At the one-shot HSE06 on r²SCAN+rVV10 orbitals and geometries level, a free-standing (100) film of 6 cation layers cut from cubic (fluorite, Fm-3m) CeO2 (in-plane lattice relaxed, with areas as cut, bare) (remark: not checked against measurements) shows a specific surface energy (mean of both faces) of 1.31 J/m2 and an energy above bulk fluorite (Fm-3m) of 402.9 meV per cation. At the LDA on rescaled PBEsol geometries level, N1 Ti1 (113) (Fm-3m, No. 225) (unreconstructed step vicinal to Ti-terminated (111), second-lowest-energy edge termination in PBEsol at midway chemical potentials, least-coordinated atom Ti with 3 neighbours, 0.33 excess N per step period relative to bulk and terraces) (remark: not checked against measurements) shows a specific surface energy (chemical potentials midway between the pure elements' limits) of 3.24 J/m2. At the r²SCAN on r²SCAN+rVV10 geometries level, a free-standing La₂O₃ (0001) thin film of 4 cation layers (hexagonal, P-3m1) (Miller indices referred to a 3.9 × 3.9 × 6.1 Å cell, 2×2 surface cell, 3 NH₃ adsorbed per 53 Å² cell on each surface) (remark: not checked against measurements) shows a specific surface energy (mean of both faces, relative to the crystal and free NH3 at 0 K) of 0.34 J/m2, a relative energy vs. bulk hexagonal P-3m1 phase and free NH₃ at 0 K of 141.9 meV per cation and a binding energy per adsorbed NH₃ relative to the pristine film (negative for favorable binding) of -0.501 eV. According to r²SCAN+rVV10, a free-standing (010) film of 6 cation layers cut from polar orthorhombic (Pca21) HfO2 (polar axis c, with 2 × (O replaced by 2 F) on each face per 26 Å² cell) (remark: not checked against measurements; it may have no barrier to the lower form; only metastable) has a specific surface energy (mean of both faces, relative to the crystal and free HF and H2O at 0 K) of -1.04 J/m2, an E_rel w.r.t. bulk monoclinic P21/c, HF(g) and H₂O(g) at 0 K of -238.8 meV per cation, an E − E_min (E_min: lowest energy found for this film) of 78 meV per cation and an absolute difference in E_vac between the top and bottom surfaces of 0.00 eV. According to one-shot HSE06 on r²SCAN+rVV10 orbitals and geometries, a free-standing (010) film of 10 cation layers cut from θ (C2/m) Al2O3 (indexed on a 11.8 × 2.9 × 5.6 Å cell, with 6 H2O taken up on each face per 64 Å² cell) (remark: the same calculation in r2SCAN+rVV10 missed its lab check) has a specific surface energy (mean of both faces, relative to the crystal and free H2O at 0 K) of -0.21 J/m2 and a binding energy per adsorbed H₂O relative to the pristine film (negative for favorable binding) of -1.284 eV. According to r²SCAN on r²SCAN+rVV10 geometries, a freestanding (110)-oriented ZrO₂ thin film 8 cation layers thick, cut from the ferroelectric orthorhombic Pca2_1 phase (c as the polar axis, 3 O removed from each side per 37 Å² cell, 2 F added for every O removed) (remark: not checked against measurements; it may have no barrier to the lower form; only metastable) has a specific surface energy (mean of both faces, relative to the crystal and free HF and H2O at 0 K) of -1.13 J/m2, an E_rel w.r.t. bulk monoclinic P21/c, HF(g) and H₂O(g) at 0 K of -277.5 meV per cation and an absolute difference in E_vac between the top and bottom surfaces of 0.00 eV. According to r²SCAN+rVV10, a vacuum-separated Hf₀.₅Zr₀.₅O₂ (101) slab containing 5 cation planes and constructed from the tetragonal structure (space group P42/nmc) (indexed using lattice parameters 3.6, 3.6 and 5.2 Å, alternating planes of hafnium and zirconium, uptake of 3 HCl per 45 Å² cell on each face) (remark: not checked against measurements; it may have no barrier to the lower form; only metastable) has a specific surface energy (mean of both faces, relative to the crystal and free HCl at 0 K) of -0.09 J/m2 and an E − E_min (E_min: lowest energy found for this film) of 18 meV per cation. According to r²SCAN on r²SCAN+rVV10 geometries, a β-Ga₂O₃ film (C2/m phase, (-201) orientation, free-standing, 4 cation layers) (pristine surface, indexed using lattice parameters 12.2, 3.0 and 5.8 Å) (remark: not checked against measurements) has a specific surface energy (mean of both faces) of 1.10 J/m2.